Calculated properties

At the ωB97X-D3(BJ) level, gaseous SiCl3(hmds)⁻ (doublet, anion of: (bis(trimethylsilyl)amino)trichlorosilane) shows a largest Cl-Si-N angle (at the central atom) of 109 degrees.